TiSnTe4 [I-4]
functional: HSE06
calculated largest E_g near the Fermi energy: 0.589 eV
calculated HOMO-LUMO gap: 0.589 eV

AgAuCu4I4Br4 [Imm2]
functional: PET-OMat-S (machine-learned potential)
aggregate shear-wave velocity V_S: 1.103 km/s
elastic Debye temperature θ_D: 118.4 K

HfCo4Ge6 [I-42m]
functional: GAM
near-Fermi-level density of states (DOS, window half-width ≈ 0.4 eV): 0.522 states/eV per atom

Zn2SnSe4 [P-42m]
functional: HSE06+BSE
median optical transition energy: 4.847 eV